Simulation summary

Formula, Space group, System, Theory, Result
Sc3AlO6, R3, -, GGA-PBE, second-order elastic constant C33 258.4 GPa; second-order elastic constant C44 89.51 GPa; Poisson's ratio from the Hill-averaged bulk and shear moduli 0.291; polycrystalline longitudinal sound velocity 8.781 km/s; polycrystalline shear wave velocity 4.771 km/s; θD from elastic constants 711.0 K
SnSi5, P3m1, at the lattice parameters of GeSi5, GGA-PBEsol, second-order elastic constant C33 199.1 GPa; second-order elastic constant C44 42.61 GPa